| crystal | case | theory | result |
|---|---|---|---|
| the gas-phase abstraction MoOF4 + H → MoOF3 + HF | - | ωB97X-D3(BJ) | Mo–F interatomic distance for the bond that reacts in the first reactant 1.84 Å; Mayer bond index for the Mo-F bond that reacts in the first reactant 0.90; Hirshfeld charge of Mo in the first reactant 1.13 e |
| the gas-phase reaction MoF6 + Si(CH3)(OSiH3)3 → Mo(CH3)F5 + SiF(OSiH3)3 | second reactant: a molecular model of a methyl; surface modeled: a low-k organosilicate | ωB97X-D3(BJ) | Mo–F interatomic distance for the bond that reacts in the first reactant 1.82 Å; Mayer bond index for the Mo-F bond that reacts in the first reactant 0.97; Hirshfeld charge of Mo in the first reactant 1.15 e; length of the reacting Si–C bond in the second reactant 1.84 Å; BO_Mayer(Si–C) of the reacting bond in reactant 2 1.22; Hirshfeld atomic charge of Si at the reaction center in reactant 2 0.57 e |
| the transition state of the gas-phase silylation MoO2F2 + Si2H6 → MoO2(SiH3)F + SiH3F | singlet path | ωB97X-D3(BJ) | d(Mo–F) of the breaking bond 2.10 Å; bond order (Mayer) of the Mo–F bond undergoing cleavage 0.33; breaking Si–Si bond length 2.48 Å; breaking Si···Si Mayer bond order 0.63; length of the forming Mo–Si bond 2.81 Å; BO_Mayer(Mo–Si) of the forming bond 0.44 |
| product-side complex in the gas-phase protolytic ligand exchange MoOF4 + HCl → MoOClF3 + HF | 2S+1 = 1 | ωB97X-D3(BJ) | d(Mo–F) for the bond broken by the reaction 2.54 Å; Mayer bond order (MBO) of the Mo–F bond cleaved during the reaction 0.19; d(H–Cl) for the bond broken by the reaction 2.60 Å; Mayer bond order (MBO) of the H–Cl bond cleaved during the reaction 0.03; Mo-Cl bond distance (bond that forms during the reaction) 2.30 Å; molybdenum-chlorine bond order from Mayer analysis for the bond that the reaction forms 1.01 |
| gas-phase formation of MoH(O)F3 and SiH3SiH2F from MoOF4 and Si2H6 via ligand exchange | - | ωB97X-D3(BJ) | Mo–F interatomic distance for the bond that reacts in the first reactant 1.84 Å; Mayer bond index for the Mo-F bond that reacts in the first reactant 0.90; Hirshfeld charge of Mo in the first reactant 1.13 e; length of the reacting Si–H bond in the second reactant 1.49 Å; BO_Mayer(Si–H) of the reacting bond in reactant 2 0.95; Hirshfeld atomic charge of Si at the reaction center in reactant 2 0.2 e |
| gaseous MoFCl4 | - | PBE0-D3(BJ) | interatomic distance between the central molybdenum atom and the fluorine atom of the ligand 1.805 Å; shortest Mo-Cl bond length (center to ligand) 2.216 Å; longest Mo–Cl coordination distance at the Mo center 2.291 Å; intrinsic atomic orbital partial charge on the central molybdenum 1.41 e; QTAIM charge on the central Mo 2.27 e |
| gas-phase formation of MoOClF3 and SiH2ClF from MoOF4 and SiH2Cl2 via ligand exchange | - | ωB97X-D3(BJ) | Mo–F interatomic distance for the bond that reacts in the first reactant 1.84 Å; Mayer bond index for the Mo-F bond that reacts in the first reactant 0.90; Hirshfeld charge of Mo in the first reactant 1.13 e; length of the reacting Si–Cl bond in the second reactant 2.04 Å; BO_Mayer(Si–Cl) of the reacting bond in reactant 2 1.18; Hirshfeld charge at the Si center of the second reactant 0.35 e |
| the product complex of the gas-phase ligand exchange MoF6 + Al(CH3)2Cl → MoClF5 + Al(CH3)2F | singlet | ωB97X-D3(BJ) | d(Mo–F) for the bond broken by the reaction 2.11 Å; Mayer bond order (MBO) of the Mo–F bond cleaved during the reaction 0.46; d(Al–Cl) for the bond broken by the reaction 3.53 Å; Mayer bond order (MBO) of the Al–Cl bond cleaved during the reaction 0.00; Mo-Cl bond distance (bond that forms during the reaction) 2.23 Å; molybdenum-chlorine bond order from Mayer analysis for the bond that the reaction forms 1.31 |
| the product complex of the gas-phase ligand exchange MoO2F2 + AlH(CH3)2 → MoH(O)2F + Al(CH3)2F | singlet | ωB97X-D3(BJ) | d(Mo–F) for the bond broken by the reaction 2.22 Å; Mayer bond order (MBO) of the Mo–F bond cleaved during the reaction 0.29; d(Al–H) for the bond broken by the reaction 3.51 Å; Mayer bond order (MBO) of the Al–H bond cleaved during the reaction 0.00; Mo-H bond distance (bond that forms during the reaction) 1.69 Å; molybdenum-hydrogen bond order from Mayer analysis for the bond that the reaction forms 0.96 |
| post-reaction complex for the gas-phase ligand metathesis MoO2F2 + AlH3 → MoH(O)2F + AlH2F | 2S+1 = 1 | ωB97X-D3(BJ) | d(Mo–F) for the bond broken by the reaction 3.68 Å; Mayer bond order (MBO) of the Mo–F bond cleaved during the reaction 0.00; d(Al–H) for the bond broken by the reaction 3.44 Å; Mayer bond order (MBO) of the Al–H bond cleaved during the reaction 0.00; Mo-H bond distance (bond that forms during the reaction) 1.68 Å; molybdenum-hydrogen bond order from Mayer analysis for the bond that the reaction forms 0.94 |
| pre-reaction complex of the gas-phase ligand exchange MoO2F2 + Zn(C2H5)2 → MoO2(C2H5)F + Zn(C2H5)F | 2S+1 = 1 | ωB97X-D3(BJ) | d(Mo–F) for the bond broken by the reaction 1.85 Å; Mayer bond order (MBO) of the Mo–F bond cleaved during the reaction 0.81; d(Zn–C) for the bond broken by the reaction 1.97 Å; Mayer bond order (MBO) of the Zn–C bond cleaved during the reaction 0.91; Mo-C bond distance (bond that forms during the reaction) 3.16 Å; molybdenum-carbon bond order from Mayer analysis for the bond that the reaction forms 0.10 |
| the gas-phase reaction MoOF4 + cyclo[CH2SiH2CH2SiH2] → MoO(CH2SiH2CH2SiH2F)F3 | second reactant: a molecular model of a carbosilane ring of two Si; surface modeled: a low-k organosilicate | ωB97X-D3(BJ) | Mo–F interatomic distance for the bond that reacts in the first reactant 1.84 Å; Mayer bond index for the Mo-F bond that reacts in the first reactant 0.90; Hirshfeld charge of Mo in the first reactant 1.13 e; length of the reacting Si–C bond in the second reactant 1.89 Å; BO_Mayer(Si–C) of the reacting bond in reactant 2 1.03; Hirshfeld atomic charge of Si at the reaction center in reactant 2 0.34 e |
| product adduct of the vapor-phase abstraction step MoF6 + CH3 → MoF5 + CH3F | spin doublet | ωB97X-D3(BJ) | d(Mo–F) for the bond broken by the reaction 2.29 Å; Mayer bond order (MBO) of the Mo–F bond cleaved during the reaction 0.20; C-F bond distance (bond that forms during the reaction) 1.43 Å; carbon-fluorine bond order from Mayer analysis for the bond that the reaction forms 0.74 |
| the gas-phase protolysis MoOF4 + HN(CH3)2 → MoO(N(CH3)2)F3 + HF | - | ωB97X-D3(BJ) | Mo–F interatomic distance for the bond that reacts in the first reactant 1.84 Å; Mayer bond index for the Mo-F bond that reacts in the first reactant 0.90; Hirshfeld charge of Mo in the first reactant 1.13 e; length of the reacting H–N bond in the second reactant 1.01 Å; BO_Mayer(H–N) of the reacting bond in reactant 2 0.98 |
| gaseous MoF(NH2) | name: amidofluoromolybdenum | ωB97X-D3(BJ) | molybdenum–fluorine distance 1.907 Å; molybdenum–nitrogen distance 1.941 Å; angle F-Mo-N 140 ° |
| reactant complex of the gas-phase reaction MoOF4 + Si(OH)3(Si(OH)3) → MoO(Si(OH)3)F3 + SiF(OH)3 | singlet; second reactant: a molecular model of an oxygen vacancy, which is an Si-Si bond; surface modeled: silica | ωB97X-D3(BJ) | d(Mo–F) for the bond broken by the reaction 1.86 Å; Mayer bond order (MBO) of the Mo–F bond cleaved during the reaction 0.86; scissile Si–Si bond distance 2.33 Å; Mayer bond order of the Si-Si bond cleaved in the reaction 0.87; Mo-Si bond distance (bond that forms during the reaction) 3.62 Å; molybdenum-silicon bond order from Mayer analysis for the bond that the reaction forms 0.00 |
| gaseous MoF2Cl2 | name: dichlorodifluoromolybdenum | ωB97X-D3(BJ) | Mo–F interatomic distance (central atom to ligand) 1.839 Å; Mo–Cl interatomic distance (central atom to ligand) 2.233 Å; θ_Cl-Mo-Cl 103 °; smallest Cl–Mo–F bond angle 109 °; largest Cl–Mo–F bond angle 110 °; θ_F-Mo-F 115 ° |
| pre-reaction complex of the gas-phase protolysis MoF6 + HN(CH3)2 → Mo(N(CH3)2)F5 + HF | 2S+1 = 1 | ωB97X-D3(BJ) | d(Mo–F) for the bond broken by the reaction 1.87 Å; Mayer bond order (MBO) of the Mo–F bond cleaved during the reaction 0.92; d(H–N) for the bond broken by the reaction 1.02 Å; Mayer bond order (MBO) of the H–N bond cleaved during the reaction 0.94; Mo-N bond distance (bond that forms during the reaction) 2.31 Å; molybdenum-nitrogen bond order from Mayer analysis for the bond that the reaction forms 0.57 |
| product complex of the gas-phase reaction MoOF4 + Si(OH)3(Si(OH)3) → MoO(Si(OH)3)F3 + SiF(OH)3 | singlet; second reactant: a molecular model of an oxygen vacancy, which is an Si-Si bond; surface modeled: silica | ωB97X-D3(BJ) | d(Mo–F) for the bond broken by the reaction 4.04 Å; Mayer bond order (MBO) of the Mo–F bond cleaved during the reaction 0.00; scissile Si–Si bond distance 4.07 Å; Mayer bond order of the Si-Si bond cleaved in the reaction 0.00; Mo-Si bond distance (bond that forms during the reaction) 2.57 Å; molybdenum-silicon bond order from Mayer analysis for the bond that the reaction forms 0.84 |
| pre-reaction complex of the gas-phase reaction MoOF4 + HOSiH2OSiH2OH → MoO(OSiH2OSiH2OH)F3 + HF | singlet; second reactant: a molecular model of a pair of neighbouring silanols; surface modeled: silica | ωB97X-D3(BJ) | d(Mo–F) for the bond broken by the reaction 1.88 Å; Mayer bond order (MBO) of the Mo–F bond cleaved during the reaction 0.79; d(H–O) for the bond broken by the reaction 0.97 Å; Mayer bond order (MBO) of the H–O bond cleaved during the reaction 0.90; Mo-O bond distance (bond that forms during the reaction) 2.37 Å; molybdenum-oxygen bond order from Mayer analysis for the bond that the reaction forms 0.28 |